Calculated properties

With r2SCAN+rVV10, we obtain for an isolated Ni adatom on the bare TiN(100) surface a closest N separation at the diffusion saddle point (lowest-barrier hop) of 2.15 Å, an elevation above the unadsorbed surface's outermost atom at the activated state of the easiest hop of 1.55 Å, a net atomic charge from Bader analysis at the saddle of the easiest hop of -0.12 e and a size of the adatom's Hirshfeld spin moment at the activated state of the easiest hop of 0.62 μB.